DFT results

Formula	System	Theory	Remark	Result
polar orthorhombic (Pca21) Hf₀.₅Zr₀.₅O₂ with Gd on 6.25% of the cation sites and compensating vacancies on 1.56% of the O sites	(111) layer under equibiaxial strain of -2%, one Hf₁₅Zr₁₅Gd₂O₆₃ special quasi-random cell, domain-wall-free polarization reversal through the tetragonal phase	r²SCAN+rVV10	4f levels left out	V_TS per cation 33.47 Å3; calculated electronic band gap (at the transition state) 4.06 eV
polar orthorhombic (Pca21) ZrO2 with Ca on 3.12% of the cation sites and compensating vacancies on 1.56% of the O sites	(001) film at +2% biaxial strain, one quasi-random Zr31CaO63 cell, uniform polarization reversal with the polar and spacer layers swapping roles	r²SCAN+rVV10	-	V_TS per cation 35.19 Å3; calculated electronic band gap (at the transition state) 3.94 eV
wurtzite Al0.75Sc0.25N with La on 16.7% of the cation sites	(0001) film at +1% biaxial strain, one quasi-random Al28Sc12La8N48 cell, uniform polarization reversal through the layered hexagonal structure	r²SCAN+rVV10	-	V_TS per cation 24.30 Å3; axial ratio c/a of the saddle-point configuration 1.431; calculated electronic band gap (at the transition state) 1.74 eV
Al/F co-substituted polar orthorhombic ZrO₂, Al at 3.12% of the cation sublattice and F at 1.56% of the anion sublattice	mechanically free, single SQS configuration Zr₃₁AlO₆₃F, uniform polarization flip, spacer layers turn polar and polar layers turn into spacers	r²SCAN+rVV10	the band's highest image may be no saddle; another path to the same state is lower	V_TS per cation 36.62 Å3; calculated electronic band gap (at the transition state) 4.93 eV
ZrO₂ with the monoclinic P21/c structure and 6.25% cationic substitution by Si	lattice-matched to the polar phase's (111) plane under +3% biaxial strain, own minimum-energy orientation, cation disorder from a single Zr₃₀Si₂O₆₄ SQS	r²SCAN+rVV10	-	unit-cell volume per cation site 34.27 Å3; mean in-plane stress (tensile positive) 0.9 GPa
zinc blende Al₀.₇₅Sc₀.₂₅N in which O replaces 6.25% of the anions and 2.08% of the cation sites are vacant for charge compensation	fully relaxed, single Al₃₅Sc₁₂N₄₅O₃ SQS	r²SCAN+rVV10	-	unit-cell volume per cation site 22.60 Å3
polar orthorhombic (Pca21) Hf₀.₅Zr₀.₅O₂ with La on 6.25% of the cation sites and compensating vacancies on 1.56% of the O sites	(111) film, 0% biaxial strain, one Hf₁₅Zr₁₅La₂O₆₃ SQS	r²SCAN+rVV10	-	unit-cell volume per cation site 34.19 Å3; mean polar shift of the anions from ideal fluorite positions 0.277 Å; mean in-plane stress (tensile positive) 0.2 GPa
polar Pca2₁ phase of ZrO₂ with 6.25 cat.% Ce	zero external stress, single Zr₃₀Ce₂O₆₄ SQS cell, concerted ferroelectric switching by O migration across the cation layers via Pbcm	r²SCAN+rVV10	-	V_TS per cation 33.50 Å3; calculated electronic band gap (at the transition state) 2.46 eV